DFT results

DFT-PBEsol gives the (0001) surface of Ag8Cu (R-3) (6.9 Å film) (remark: doubtful) an electronic DOS in a window of about ±0.2 eV centered on the Fermi energy of 0.260 states/eV per atom.
DFT-r2SCAN predicts that tetragonal Ca2AgGa3Ge4 (No. 115) has a formation energy of -0.3 eV atom⁻¹.